Task: estimate the DFT (LDA) result for Au<sub>2</sub>CuY (I4/mmm) (remark: doubtful: it includes the strain energy of another functional's geometry).
Answer: energy of formation -0.49 eV/atom

Task: estimate the PBEsol+D3(BJ) result for CuGa<sub>2</sub>LiS<sub>2</sub>Se<sub>2</sub> (C2) (remark: doubtful: it includes the strain energy of another functional's geometry).
Answer: energy of formation -0.74 eV/atom

Q: What does DFT (LDA) give for InO<sub>3</sub>Y (P6<sub>3</sub>cm) (remark: doubtful: it includes the strain energy of another functional's geometry)?
A: The energy of formation is -2.98 eV/atom.

Q: What does PET-OMat-S (machine-learned potential) give for Ti<sub>5</sub>W (C2/m)?
A: The energy of formation is 0.03 eV/atom.